Computed values

## monoclinic ZrO2 (P21/c), Sn on Zr's site, charge -1, spin 1/2, about C1 symmetry, nucleus: O with 3 Zr at 2.11 to 2.23 Å and 1 Sn at 2.37 Å, 2.37 Å from the atom with the most spin
r²SCAN on HSE06 geometries results
remark: this charge is never the stable one
¹⁷O quadrupolar coupling constant C<sub>Q</sub>: -1.68 MHz
∫(ρ↑ − ρ↓) dV over the atom's Voronoi cell: 0.047 electrons

## hexagonal La2O3 (P-3m1), Ti on La's site, charge 0, spin 1/2, about Cs symmetry, nucleus: O with 1 Ti at 1.98 Å and 3 La at 2.36 to 2.37 Å, 1.98 Å from the atom with the most spin
DD-PBE0 on HSE06 geometries results
remark: the sign means little, as η is near 1
¹⁷O quadrupolar coupling constant C<sub>Q</sub>: -1.56 MHz

## α-Al2O3 (R-3c), Mg on Al's site next to Mg on Al's site, charge 0, spin 1, about Ci symmetry, nucleus: O with 4 Al at 1.87 to 2.04 Å, 2.51 Å from the atom with the most spin, mean of 2 alike
r²SCAN on HSE06 geometries results
remark: the sign means little, as η is near 1
¹⁷O quadrupolar coupling constant C<sub>Q</sub>: -1.00 MHz

## α-quartz silica, iridium on the silicon site (IrSi), charge -2, spin 1/2, about C1 symmetry, nucleus: O with 1 Si at 1.58 Å and 1 Ir at 2.05 Å, part of the defect, 2.05 Å from the atom with the most spin
DD-PBE0 on HSE06 geometries results
remark: the sign means little, as η is near 1
¹⁷O quadrupolar coupling constant C<sub>Q</sub>: -3.54 MHz

## wurtzite ZnO (P63mc), Ag on Zn's site next to N on O's site, charge +2, spin 1, about Cs symmetry, nucleus: O with 3 Zn at 1.92 to 1.94 Å and 1 Ag at 2.25 Å, 3.24 Å from the atom with the most spin, mean of 2 alike
r²SCAN on HSE06 geometries results
¹⁷O quadrupolar coupling constant C<sub>Q</sub>: 2.10 MHz
∫(ρ↑ − ρ↓) dV over the atom's Voronoi cell: 0.041 electrons

## o-hafnium oxide (#29), vacancy–magnesium defect pair (VO–MgHf), charge -1, spin 1/2, on the O site with 3 Hf at a mean 2.10 Å, about C1 symmetry, nucleus: O with 3 Hf at 2.06 to 2.15 Å and 1 Mg at 2.47 Å, 4.18 Å from the atom with the most spin
r²SCAN on HSE06 geometries results
remark: the electron may be partly the host's own
¹⁷O quadrupolar coupling constant C<sub>Q</sub>: -1.33 MHz
∫(ρ↑ − ρ↓) dV over the atom's Voronoi cell: 0.026 electrons

## β-gallium oxide (#12), zinc–iron defect pair (ZnGa–FeGa), charge +1, spin 3/2, on the Ga site with 4 O at a mean 1.84 Å and the Ga site with 6 O at a mean 2.00 Å, about C1 symmetry, nucleus: O with 1 Fe at 1.86 Å and 2 Ga at 1.89 Å, 1.86 Å from the atom with the most spin
r²SCAN on HSE06 geometries results
remark: the ground state is unsure
¹⁷O quadrupolar coupling constant C<sub>Q</sub>: 6.64 MHz
∫(ρ↑ − ρ↓) dV over the atom's Voronoi cell: 0.066 electrons

## rutile TiO2 (P42/mnm), Al on Ti's site next to interstitial H, charge +1, spin 1/2, about C1 symmetry, nucleus: O with 3 Ti at 1.95 to 2.00 Å, 2.77 Å from the atom with the most spin
r²SCAN on HSE06 geometries results
¹⁷O quadrupolar coupling constant C<sub>Q</sub>: 1.51 MHz
∫(ρ↑ − ρ↓) dV over the atom's Voronoi cell: 0.029 electrons

## HZO (#7), hydrogen–magnesium defect pair (H<sub>i</sub>–Mg<sub>Hf</sub>), polar orthorhombic phase, Hf and Zr in alternate (001) planes, charge 0, spin 1/2, about C1 symmetry, nucleus: O with 1 Mg at 2.10 Å, 1 Hf at 2.27 Å and 1 Zr at 2.27 Å, with the most spin
r²SCAN on HSE06 geometries results
remark: this charge is never the stable one
¹⁷O quadrupolar coupling constant C<sub>Q</sub>: -13.0 MHz
∫(ρ↑ − ρ↓) dV over the atom's Voronoi cell: 0.770 electrons

## cubic yttrium oxide, vacancy–calcium defect pair (VO–CaY), charge 0, spin 1/2, on the Y site with 6 O at a mean 2.28 Å, about C1 symmetry, nucleus: O with 4 Y at 2.25 to 2.32 Å, 4.54 Å from the atom with the most spin
r²SCAN on HSE06 geometries results
¹⁷O quadrupolar coupling constant C<sub>Q</sub>: 0.59 MHz
∫(ρ↑ − ρ↓) dV over the atom's Voronoi cell: 0.037 electrons

## zircon-type hafnium silicate, nitrogen–fluorine defect pair (NO–FO), charge +1, spin 1/2, about Cs symmetry, nucleus: O with 1 Si at 1.63 Å and 2 Hf at 2.11 to 2.29 Å, 2.76 Å from the atom with the most spin, mean of 2 alike
r²SCAN on HSE06 geometries results
remark: the sign means little, as η is near 1
¹⁷O quadrupolar coupling constant C<sub>Q</sub>: -2.57 MHz

## rutile germanium dioxide, vacancy–fluorine defect pair (VO–FO), charge 0, spin 1/2, about C2v symmetry, nucleus: O with 3 Ge at 1.85 to 1.87 Å, 1.87 Å from the atom with the most spin, mean of 2 alike
r²SCAN on HSE06 geometries results
¹⁷O quadrupolar coupling constant C<sub>Q</sub>: 7.25 MHz
∫(ρ↑ − ρ↓) dV over the atom's Voronoi cell: 0.051 electrons